Calculated properties

hexagonal La2O3, pair made of interstitial O and Ge at the La position (O_i–Ge_La), charge -1, C1 but nearly Cs symmetry / RPBE at r²SCAN's lattice (remark: the structure may be metastable in r2SCAN; the structure changed as it relaxed) / length of the defect's O-Ge bond: 1.757 Å